Calculated properties

[HSEsol] Cu16TcB15S32 in P-4: formation enthalpy = -0.49 eV per atom
[r2SCAN meta-GGA] IrNNa2 in P3_112, trigonal: total magnetic moment per atom = 0.00 Bohr magnetons per atom
[r2SCAN meta-GGA] Ag5B10CuO18 in P2_1, monoclinic: bulk modulus = 88 GPa
[r²SCAN+rVV10] CaH6N2O6P2(01-11) slab in P-3, trigonal: surface formation energy = 0.47 J/m^2
[DD-r²SCANH with spin-orbit coupling] Cl4HgLi2 in Fd-3m, cubic: energy by which the lowest direct gap exceeds the band gap with the DD-r2SCANH functional = 0.00 eV
[r2SCAN meta-GGA] Cl5CuK4 in C2/m, monoclinic: total magnetic moment per atom = 0.00 Bohr magnetons per atom
[r²SCAN+rVV10] AlCuTe2 in P2_1/c, monoclinic: D_calc = 5.73 g cm⁻³, energy above the lowest-energy combination of other phases = 116 meV atom⁻¹, cohesive energy of the solid = 3.50 eV per atom [expt.: AlCuTe2 (chalcopyrite, I-42d): density 5.5 g/cm³]
[r2SCAN meta-GGA] Ba3H18K4Li2Mg3 in P-3m1, trigonal: calculated minimum direct energy gap = 2.48 eV
[r2SCAN meta-GGA] Mn8CoNiPt6 in P42/mcm: total magnetic moment per atom = 0.34 Bohr magnetons per atom
[r2SCAN meta-GGA] AlOsRu2ScSi3 in P-1, triclinic: G = 87 GPa, Young's modulus (Y) = 228 GPa
[r²SCAN+rVV10] InS6Ta3 in R32, rhombohedral: calculated Eg = 0.00 eV
[r2SCAN meta-GGA] C2NbNp in R-3m, rhombohedral: total magnetic moment per atom = 0.00 Bohr magnetons per atom
[r2SCAN meta-GGA] Al7Au3Ca(11-23) slab in R-3c, rhombohedral: work function = 3.99 eV
[r2SCAN meta-GGA] Cr5Se8 in C2/m: site magnetic moment (max.) = 2.91 μB, μ_0M_s = 0.55 T, abs(P(EF)) = 96 %, energy of the lowest non-ferromagnetic order relative to the ferromagnetic state = 19 meV per magnetic atom
[r²SCAN+rVV10] GeNa2Se3 in P2_1/c, monoclinic: mean atomic volume = 25.9 Å3/atom
[r2SCAN meta-GGA] CuLa2Ni3Sb4 in P-4m2, tetragonal: formation enthalpy = -0.72 eV per atom